First-principles data

Task: estimate the DFT-HSE06 result for rhombohedral CdB2GeO6 [R-3] (constrained to the MgB2GeO6 lattice).
Answer: calculated Eg^dir 6.758 eV

Task: estimate the r²SCAN+SOC result for tetragonal NbGeAs [I4mm] (remark: doubtful: it includes the strain energy of another functional's geometry).
Answer: formation enthalpy -0.35 eV/atom